DFT results

crystal & space group & system & functional & ionization energy [eV] & lab value \\
\hline
Ni$_{2}$LiO$_{4}$ & Imma, No. 74 & (110) face & r²SCAN+U+rVV10 & 6.4 & - \\
Ag2CdSiS4 & Pmn21 & (010) surface & r2SCAN & 5.7 & - \\
LiZn2AlSe4 & I-42m & (102) surface & r2SCAN & 6.0 & - \\
MoCu$_{2}$O$_{4}$ & Fddd, No. 70 & (011) face & r²SCAN+U & 5.9 & - \\
NbMg$_{2}$N$_{3}$ & C2/c, No. 15 & (13$\bar{3}$) face & r2SCAN & 4.5 & - \\
In$_{2}$CuPSe$_{2}$ & I$\bar{4}$m2, No. 119 & (001) face & r2SCAN & 5.0 & - \\
CuAg$_{2}$SbS$_{4}$ & I$\bar{4}$2m, No. 121 & (101) face & r²SCAN+rVV10 & 5.5 & - \\
delafossite AlAuO$_{2}$ & R$\bar{3}$m, No. 166 & (01$\bar{1}$2) face & r2SCAN & 4.7 & - \\
MoK$_{2}$O$_{4}$ & C2/m, No. 12 & (20$\bar{1}$) face & r2SCAN & 5.1 & - \\
Ge & - & (100) face & r2SCAN & 4.8 & Ge (Fd-3m): ionisation energy 4.9 eV (sum of gap and electron affinity) \\
Li2BaMg2Si2 & R-3m & (10-11) surface & r²SCAN+rVV10 & 2.6 & - \\
Ga$_{8}$Ba$_{8}$O$_{19}$ & C2/m, No. 12 & (13$\bar{1}$) face & r2SCAN & 3.9 & - \\
BiNbO4 & P-1 & (001) surface & r2SCAN & 7.1 & - \\
HgAg$_{2}$GeSeS$_{3}$ & Pc, No. 7 & (010) face & r2SCAN & 5.9 & - \\
ScPS$_{4}$ & P$\bar{1}$, No. 2 & (001) face & r²SCAN+rVV10 & 6.7 & - \\
V$_{3}$FeZn$_{2}$O$_{11}$ & P$\bar{1}$, No. 2 & (011) face & r2SCAN & 7.5 & - \\
BaSiO3 & P212121 & (001) surface & r2SCAN & 5.1 & - \\
ZrHf$_{5}$Sr$_{24}$O$_{36}$ & P$\bar{3}$, No. 147 & (11$\bar{2}$0) face & r2SCAN & 4.1 & - \\
Ge$_{2}$As$_{2}$Te$_{5}$ & P$\bar{3}$m1, No. 164 & (0001) face & r²SCAN+rVV10 & 4.9 & - \\
InO & I4/mmm, No. 139 & (101) face & r2SCAN & 5.3 & - \\
Cd$_{2}$SeS & P$\bar{4}$m2, No. 115 & (112) face & r2SCAN & 6.1 & - \\
MnSn7O16 & Immm & (010) surface & r2SCAN & 7.3 & - \\
AgMg2InSe4 & Pmn21 & (110) surface & r2SCAN & 6.0 & - \\
AlIn$_{3}$N$_{4}$ & Cm, No. 8 & (010) face & r²SCAN+rVV10 & 5.5 & - \\
CdGeO$_{3}$ ilmenite & - & (0001) face & r²SCAN+rVV10 & 5.9 & - \\
MgCuP$_{2}$O$_{7}$ & P$\bar{1}$, No. 2 & (011) face & r²SCAN+U+rVV10 & 7.4 & - \\
LaCuTeS & P21/c & (11-1) surface & r2SCAN & 4.7 & - \\
Ca4Ti3SnSi4O20 & P-1 & (11-2) surface & r2SCAN & 6.8 & - \\
HfSi26C27 & F-43m & (110) surface & r2SCAN & 5.6 & - \\
(0001)-oriented rhombohedral Sb1 Si1 Te3 surface & R$\bar{3}$ & - & r2SCAN & 5.0 & - \\
ThTiO4 & I41/amd & (100) surface & r²SCAN+rVV10 & 7.0 & - \\
CuIn3P2S2 & P-4m2 & (001) surface & r²SCAN+rVV10 & 6.3 & - \\